DFT results

According to r2SCAN, Ba2AlTe3O12 (R-3m) has a Fermi-level DOS including spin-orbit effects of 0.12 per eV per atom.
According to r2SCAN, MnNiIr2 (I4/mmm) has an average Bader volume per Mn atom of 9.2 Å^3, an average Bader volume per Ni atom of 10.1 Å^3 and an average Bader volume per Ir atom of 16.5 Å^3.